DFT results

crystal & case & theory & remark & Q_Bader of N (ground state) [e] & Bader charge on core-ionised N, counting the hole's positive charge [e] \\
\hline
β-Si3N4(0001) slab terminated by 6.0 NH2 and 6.0 NH per square nanometer of surface & surface N atom (bonded to 2 Si, and to Al of the adsorbate; 1.4 Å below the adsorbate-free surface's top heavy atom) beside the adsorbed product of the step N-H* + AlMe2(OiPr) → N-AlMe(OiPr)* + CH4, adsorbed at an areal density of 0.67/nm² & r²SCAN on r²SCAN+rVV10 geometries & the product may have lower forms & -2.32 & -1.72 \\